MgHg₂STe₂(112̄0) slab (space group No. 156), 6.7 Å thick by r2SCAN -> E_vac − E_CBM 4.19 eV
Ge₇C(010) slab (space group No. 8), 5.7 Å thick by PBEsol -> work function Φ 4.81 eV
GeSiO₄(110) slab (space group No. 20), 10.2 Å thick by MACE-MPA-0 (machine-learned potential) -> surface energy per unit area 1.06 J/m2
Ti4CN3 (space group R-3m), O substituting for N (site 2 of 2), 16.7% O by PBEsol -> density of states within about 0.4 eV of the Fermi energy 0.411 states/eV per atom
Cs₃AgCl₄ (space group No. 221) by PBEsol -> Hill shear modulus 7.26 GPa, isotropic Young's modulus in the Voigt–Reuss–Hill (VRH) scheme 19.26 GPa, Γ-point frequency of the computational cell's topmost phonon branch 150.9 1/cm, Poisson's ratio (Hill) 0.326, polycrystalline longitudinal sound velocity 2.754 km/s, polycrystalline shear wave velocity 1.398 km/s
cubic SrTiO₃, neutral interstitial O, supercell size: 40 atoms by r2SCAN -> total spin moment m_s of the cell 2 Bohr magnetons, highest spin moment of any atom 1.184 Bohr magnetons
Ni₂In₃, (0001) slab, thickness ≈ 11 Å by rVV10 -> work function Φ 4.35 eV
Ni2HgSi (space group P4/mmm), (110) surface, 12.1 Å film by PBE -> work function Φ 4.70 eV